{"compound": "MgInSn", "space_group": "I4mm", "method": "DFT (r2SCAN)", "N(EF) [per eV per atom]": 0.45}
{"compound": "Er2CoSi2", "space_group": "No. 12", "method": "DFT (r2SCAN)", "N(EF) [per eV per atom]": 0.40}
{"compound": "Hf4ZnAl", "space_group": "No. 12", "method": "DFT (r2SCAN)", "N(EF) [per eV per atom]": 0.56}
{"compound": "NbVSe4", "space_group": "No. 187", "method": "r2SCAN+rVV10", "N(EF) [per eV per atom]": 0.21}
{"compound": "Hf2CuZn3", "space_group": "No. 25", "method": "DFT (r2SCAN)", "N(EF) [per eV per atom]": 0.67}
{"compound": "Na3Ce2PaSe6", "space_group": "No. 12", "method": "r2SCAN+rVV10", "N(EF) [per eV per atom]": 0.52}
{"compound": "Y5Pd4Zn", "space_group": "No. 123", "method": "DFT (r2SCAN)", "N(EF) [per eV per atom]": 0.61}
{"compound": "Pd12Ga3Al", "space_group": "P4/mmm", "method": "DFT (r2SCAN)", "N(EF) [per eV per atom]": 0.79}
{"compound": "Ba4TaP4", "space_group": "P42/nmc", "method": "r2SCAN+rVV10", "N(EF) [per eV per atom]": 0.26}
{"compound": "Y3Mg2Ag", "space_group": "P4/mmm", "method": "DFT (r2SCAN)", "N(EF) [per eV per atom]": 0.79}
{"compound": "SrAu2Bi", "space_group": "No. 225", "method": "r2SCAN+rVV10", "N(EF) [per eV per atom]": 0.51}
{"compound": "Ca2RhIr3As4", "space_group": "No. 115", "method": "DFT (r2SCAN)", "N(EF) [per eV per atom]": 0.42}
{"compound": "U3Bi4", "space_group": "No. 220", "method": "r2SCAN+rVV10", "N(EF) [per eV per atom]": 0.78}
{"compound": "MnRhIr6", "space_group": "No. 123", "method": "DFT (r2SCAN)", "N(EF) [per eV per atom]": 1.00}
{"compound": "SrPd3Sb", "space_group": "No. 74", "method": "DFT (r2SCAN)", "N(EF) [per eV per atom]": 0.37}
{"compound": "WCoPt2", "space_group": "No. 139", "method": "DFT (r2SCAN)", "N(EF) [per eV per atom]": 0.80}